According to r²SCAN, Mg2N3Nb (space group Cmce, No. 64) has a computed energy band gap of 1.8 eV.
According to vdW-DF, Ba2Au4Sn2SeS5Te2 (space group P1) has a computed energy band gap of 0.9 eV.
At the HSE12s level, Mn5CoSi6 (space group Immm) (remark: not the ground state) shows a computed energy band gap of 0.0 eV.
According to WC, Pb4SSe2Te (space group P2/m) (at 1.5 GPa) has a computed energy band gap of 0.0 eV.
At the HSE06 level, O4TaTi (space group P2_1/c, No. 14) shows a computed energy band gap of 1.9 eV.
At the M06-HF level, Ag2Cl6KP (space group R3, No. 146) shows a computed energy band gap of 9.2 eV.
According to vdW-DF2, C12H4I4Se2S4 (space group P-1, No. 2) has a computed energy band gap of 0.0 eV.
According to HSE06, CdCl12Cs4In2 (space group R-3m, No. 166) has a computed energy band gap of 3.2 eV.
At the HSE06 level, Co2MnOs4Pd (space group I4/mmm, No. 139) (remark: doubtful: the cell isn't fully relaxed) shows a computed energy band gap of 0.0 eV.
At the GFN1-xTB (tight binding) level, MoNbS6Ti (space group P3m1, No. 156) (ε_biax = -1% in the (0001) plane) (remark: doubtful: it relaxed to a cell whose proportions differ from the given one's by over 8%) shows a computed energy band gap of 0.0 eV.
At the PBE0 level, AlKSSe (space group C2, No. 5) shows a computed energy band gap of 4.7 eV.
According to PBEsol, Fe6InGaB (space group P-6) (spins ferromagnetic) has a computed energy band gap of 0.0 eV.
Measurements on As (grey amorphous) at ambient pressure find a band gap of 1.2 eV (300 K). At the PBEsol+D3(BJ) level, gray As (space group R-3m, No. 166) (under an applied pressure of 1 GPa) shows a computed energy band gap of 0.0 eV.
At the HSE06 level, MnGeO4 (space group C2/m) shows a computed energy band gap of 3.2 eV.
At the PBEsol level, Br2Cl4HfNa2 (space group C2/m, No. 12) shows a computed energy band gap of 3.7 eV.
At the rMGGAC level, MoS8Sn2Zr (space group C2/m, No. 12) ([100] axis strained uniaxially by +2.4%) shows a computed energy band gap of 0.0 eV.